Computed values

* BeCo2Si (Fm-3m, No. 225): PBE V/N 9.7 Å^3/atom
* MoN4Zn3 (Pm, No. 6): PBEsol energy relative to the Pmn21 ordering 157.2 meV per atom
* GeSi3 (R3m, No. 160), (0001) plane strained biaxially by +4.5%: PET-MAD-S 1.6 (machine-learned potential) lowest zone-center optical phonon frequency (negative if imaginary) 99.73 1/cm
* GeSiTaTi (Pmmn, No. 59): PBE electronic density of states near the Fermi level (within about 0.2 eV) 0.468 states/eV per atom
* SeTe3Zn4 (P-43m, No. 215): PBEsol V/N 26.5 Å^3/atom
* NbReS2Se2 (P-6m2, No. 187), (0001) plane strained biaxially by -1.5%: r2SCAN+D3(BJ) electronic density of states near the Fermi level (within about 0.2 eV) 0.710 states/eV per atom, energy difference ΔE with respect to the unstrained lattice 7.056 meV per atom, avg. in-plane stress (+ = tension) -3.764 GPa
* L11 CuNi, 1.5 GPa: PBE Fermi-surface average of vF 3.442 10⁵ m/s, highest spin magnetic moment among all atomic sites 0.163 μ_B
* BiCsF6 (R-3, No. 148), (0001) plane strained biaxially by -1%: PBE strain component in the direction normal to (0001) 0.383 %
* BaHf2O6Sr (Fm-3m, No. 225): TPSS effective mass of electrons 0.44 m0
* PdCo5 (P-6m2): PBE calculated density 9.463 g/cm3, average nearest-neighbour interatomic distance 2.471 Å, unit-cell parameter a 2.570 Å, lattice parameter c 12.30 Å, ⟨dNN⟩ (Co site, 12-fold coordination) 2.537 Å
* Hf3O8W (Amm2, No. 38): MS2 (remark: doubtful: it includes the strain energy of another functional's geometry) formation energy -3.08 eV per atom
* Al2CoCu (P4/mmm, No. 123), 2.5 GPa: PW91 magnetic moment per atom 0.10 μB per atom
* GeSiW (I4mm, No. 107), (100) plane strained biaxially by +1.5%: PBE computed Eg 0.00 eV
* Heusler Co2SiV: PBE bulk modulus B 221 GPa
* KMgSb (P4/nmm), -3% biaxial strain in the (001) plane: LDA computed Eg 1.40 eV
* Sr2ScReO6 (Fm-3m), +2.25% biaxial strain in the (001) plane: PBEsol (remark: doubtful) magnetic moment per atom 0.08 μB per atom